Calculated properties

With r2SCAN+U+rVV10, we obtain for Mn4AsCl5 (space group P-1) a cell volume per atom of 23 A^3/atom.

Calculations on BaBi2O4 (space group P63/mmc) with r2SCANh yield a cell volume per atom of 20 A^3/atom.

Calculations on monoclinic Li$_2$FeBO$_4$ (space group Pc, No. 7) with r2SCAN+U yield a cell volume per atom of 9 A^3/atom.

With r2SCAN+rVV10, we obtain for cubic Rb$_2$CuScCl$_6$ (space group Fm$\bar{3}$m, No. 225) a cell volume per atom of 25 A^3/atom.